Calculated properties

At the DD-RSH-CAM level, a potassium-for-boron substitution (K_B) in c-BN shows a closest potassium–nitrogen distance, charge state -1 of 1.90 Å, a K dopant offset from the lattice site at q = -1 of 0.25 Å, a closest potassium–nitrogen distance, charge state -2 of 2.01 Å and a K dopant offset from the lattice site at q = -2 of 0.02 Å.